{"compound": "Cu₃Ni(OH)₆Cl₂", "space_group": "R3̄m, no. 166", "method": "r2SCAN+U+rVV10", "bipolar splitting [eV]": 0.00}